Computed values

Calculations on a neutral vacant boron site in Hf$_{3}$B$_{2}$Bi in P6$_{3}$/mmc (36 atoms per supercell, pure elements as reference) with DFT (r2SCAN) yield a ΔE$_{f}$ of 1.68 eV.
With DFT (r2SCAN), we obtain for Sr2NiGe2 in C2/m a DOS within ~0.2 eV of E$_{F}$ of 0.620 states/eV per atom.